Calculated properties

Compound; Case; Functional; Remark; Result
adsorbate-free Mo(110); C atom (bonded to 3 F, and to Mo of the surface) of intact adsorbed CF3, adsorbed at a surface density of 0.89 × 10¹⁴ per cm²; PBEsol ΔSCF on r2SCAN+rVV10 geometries; its lab check passed, but had no case like this; core-level C 1s binding energy (from the Fermi level, calibrated to one measured line) 289.67 eV
a-HfO2 (6.7 F/nm²); "C atom (bonded to 3 H and C; 0.5 Å above the adsorbate-free surface's top heavy atom) of intact adsorbed AlEt3, adsorbed at a surface density of 0.84 × 10¹⁴ per cm²"; HSE06 ΔSCF on r2SCAN+rVV10 geometries; "its lab check passed, but had no case like this; one small patch, and a learned potential made the glass; the surface is metastable, as it has a lower form"; core-level C 1s binding energy (from the vacuum level of the adsorbate-free surface, calibrated to one measured line) 289.40 eV
OH-terminated α-cristobalite SiO2(101) bearing 4.9 single Si–OH groups per square nanometer; "C atom (in a molecule with no bond to the surface; bonded to H, 2 C and Ir; C-C 1.43 to 1.52 Å, C-Ir 2.12 Å; one of 4 alike) of intact adsorbed (1,5-cyclooctadiene)(ethylcyclopentadienyl)iridium, adsorbed at a surface density of 0.61 × 10¹⁴ per cm²"; HSE06 ΔSCF on r2SCAN+rVV10 geometries; its lab check passed, but had no case like this; core-level C 1s binding energy (from the vacuum level of the adsorbate-free surface, calibrated to one measured line) 289.53 eV
bare a-Al2O3 surface; "C atom (bonded to 3 H and Si; one of 3 alike) of intact adsorbed SiMe3(NMe2), adsorbed at a surface density of 0.90 × 10¹⁴ per cm²"; HSE06 ΔSCF on r2SCAN+rVV10 geometries; "its lab check passed, but had no case like this; one small patch, and a learned potential made the glass; at best metastable, as a reacted form is lower"; core-level C 1s binding energy (from the vacuum level of the adsorbate-free surface, calibrated to one measured line) 290.31 eV
clean monoclinic ZrO2(-111) slab; C atom (bonded to 2 F and C, and to O of the surface) of intact adsorbed hexafluorobutadiene, adsorbed at a surface density of 0.75 × 10¹⁴ per cm²; HSE06 ΔSCF on r2SCAN+rVV10 geometries; "its lab check passed, but had no case like this; at best metastable, as a reacted form is lower"; core-level C 1s binding energy (from the vacuum level of the adsorbate-free surface, calibrated to one measured line) 296.18 eV